When Li2CuAs (P63/mmc) is calculated with DFT (r2SCAN), the ⟨V_Bader⟩(Li) is 3.6 Å3, the ⟨V_Bader⟩(Cu) is 19.1 Å3 and the ⟨V_Bader⟩(As) is 32.9 Å3.
We ran DFT (r2SCAN) on monoclinic Ce2UAs2N2 (#12) and found that its ⟨V_Bader⟩(Ce) is 20.0 Å3, its ⟨V_Bader⟩(U) is 17.7 Å3, its ⟨V_Bader⟩(As) is 30.4 Å3 and its ⟨V_Bader⟩(N) is 13.9 Å3.
When tetragonal KNaPrNbO5 (#129) is calculated with DFT (r2SCAN), the ⟨V_Bader⟩(K) is 20.2 Å3, the ⟨V_Bader⟩(Na) is 8.2 Å3, the ⟨V_Bader⟩(Pr) is 16.8 Å3, the ⟨V_Bader⟩(Nb) is 10.3 Å3 and the ⟨V_Bader⟩(O) is 16.4 Å3.
When Y6GeTe2Se3 (C2/m) is calculated with r2SCAN+rVV10, the ⟨V_Bader⟩(Y) is 16.5 Å3, the ⟨V_Bader⟩(Ge) is 34.8 Å3, the ⟨V_Bader⟩(Te) is 39.1 Å3 and the ⟨V_Bader⟩(Se) is 32.4 Å3.
When orthorhombic ordered SnTe0.75S0.25 (#31) is calculated with r2SCAN+rVV10, the ⟨V_Bader⟩(Sn) is 25.9 Å3, the ⟨V_Bader⟩(Te) is 37.6 Å3 and the ⟨V_Bader⟩(S) is 29.9 Å3.
When monoclinic rubidium bismuth bromide RbBiBr4 (#15) is calculated with r2SCAN+rVV10, the ⟨V_Bader⟩(Rb) is 30.1 Å3, the ⟨V_Bader⟩(Bi) is 22.2 Å3 and the ⟨V_Bader⟩(Br) is 41.6 Å3.
We ran DFT (r2SCAN) on Na3DyY2S6 (C2/m) and found that its ⟨V_Bader⟩(Na) is 9.3 Å3, its ⟨V_Bader⟩(Dy) is 15.5 Å3, its ⟨V_Bader⟩(Y) is 14.3 Å3 and its ⟨V_Bader⟩(S) is 33.2 Å3.
We ran r2SCAN+rVV10 on monoclinic La6P2TeS3 (#12) and found that its ⟨V_Bader⟩(La) is 22.9 Å3, its ⟨V_Bader⟩(P) is 32.3 Å3, its ⟨V_Bader⟩(Te) is 38.5 Å3 and its ⟨V_Bader⟩(S) is 29.4 Å3.
When orthorhombic Y-Ni-Al compound YNi2Al3 (#63) is calculated with DFT (r2SCAN), the ⟨V_Bader⟩(Y) is 16.9 Å3, the ⟨V_Bader⟩(Ni) is 23.4 Å3 and the ⟨V_Bader⟩(Al) is 10.7 Å3.
We ran DFT (r2SCAN) on tetragonal Sr-Ca-Ag compound SrCa2Ag (#99) and found that its ⟨V_Bader⟩(Sr) is 26.6 Å3, its ⟨V_Bader⟩(Ca) is 36.9 Å3 and its ⟨V_Bader⟩(Ag) is 45.2 Å3.
When orthorhombic copper manganese arsenide (#62) is calculated with DFT (r2SCAN), the ⟨V_Bader⟩(Mn) is 12.3 Å3, the ⟨V_Bader⟩(Cu) is 12.4 Å3 and the ⟨V_Bader⟩(As) is 20.8 Å3.
We ran DFT (r2SCAN) on orthorhombic CaY2CuAu2In3 (#38) and found that its ⟨V_Bader⟩(Ca) is 13.6 Å3, its ⟨V_Bader⟩(Y) is 16.1 Å3, its ⟨V_Bader⟩(Cu) is 18.4 Å3, its ⟨V_Bader⟩(Au) is 30.4 Å3 and its ⟨V_Bader⟩(In) is 25.1 Å3.
When tetragonal La-Nb-Os compound LaNb2Os2 (#139) is calculated with DFT (r2SCAN), the ⟨V_Bader⟩(La) is 21.6 Å3, the ⟨V_Bader⟩(Nb) is 15.6 Å3 and the ⟨V_Bader⟩(Os) is 26.4 Å3.
When hexagonal strontium copper antimonide SrCuSb (#194) is calculated with r2SCAN+rVV10, the ⟨V_Bader⟩(Sr) is 19.6 Å3, the ⟨V_Bader⟩(Cu) is 20.1 Å3 and the ⟨V_Bader⟩(Sb) is 37.3 Å3.
We ran DFT (r2SCAN) on monoclinic Mo-Cr compound Mo5Cr11 (#6) and found that its ⟨V_Bader⟩(Mo) is 16.5 Å3 and its ⟨V_Bader⟩(Cr) is 12.6 Å3.
When C4H7K3O12P2 (P-1) is calculated with r2SCAN+rVV10, the ⟨V_Bader⟩(K) is 20.3 Å3, the ⟨V_Bader⟩(H) is 4.4 Å3, the ⟨V_Bader⟩(C) is 6.2 Å3, the ⟨V_Bader⟩(P) is 2.9 Å3 and the ⟨V_Bader⟩(O) is 17.4 Å3.
When monoclinic TiC5H5Cl3 (#11) is calculated with r2SCAN+rVV10, the ⟨V_Bader⟩(Ti) is 8.8 Å3, the ⟨V_Bader⟩(C) is 11.0 Å3, the ⟨V_Bader⟩(H) is 6.2 Å3 and the ⟨V_Bader⟩(Cl) is 33.1 Å3.
When Y5Al3 (I4/mcm) is calculated with DFT (r2SCAN), the ⟨V_Bader⟩(Y) is 19.9 Å3 and the ⟨V_Bader⟩(Al) is 37.1 Å3.
When Lu4Hf3O12 (P-1) is calculated with DFT (r2SCAN), the ⟨V_Bader⟩(Lu) is 11.7 Å3, the ⟨V_Bader⟩(Hf) is 10.2 Å3 and the ⟨V_Bader⟩(O) is 13.4 Å3.
We ran r2SCAN+rVV10 on orthorhombic ordered Rb0.25K0.75Br (#65) and found that its ⟨V_Bader⟩(Rb) is 28.6 Å3, its ⟨V_Bader⟩(K) is 22.3 Å3 and its ⟨V_Bader⟩(Br) is 48.4 Å3.
We ran DFT (r2SCAN) on orthorhombic calcium palladium oxide CaPdO3 (#62) and found that its ⟨V_Bader⟩(Ca) is 10.9 Å3, its ⟨V_Bader⟩(Pd) is 11.0 Å3 and its ⟨V_Bader⟩(O) is 11.8 Å3.
When Sc2Mn3Fe (Cmcm) is calculated with DFT (r2SCAN), the ⟨V_Bader⟩(Sc) is 11.8 Å3, the ⟨V_Bader⟩(Mn) is 17.8 Å3 and the ⟨V_Bader⟩(Fe) is 18.7 Å3.
When Zr3Ir2In3 (P-62m) is calculated with DFT (r2SCAN), the ⟨V_Bader⟩(Zr) is 14.2 Å3, the ⟨V_Bader⟩(Ir) is 24.4 Å3 and the ⟨V_Bader⟩(In) is 23.3 Å3.
We ran DFT (r2SCAN) on V4Ni2P3 (Amm2) and found that its ⟨V_Bader⟩(V) is 9.7 Å3, its ⟨V_Bader⟩(Ni) is 10.9 Å3 and its ⟨V_Bader⟩(P) is 15.6 Å3.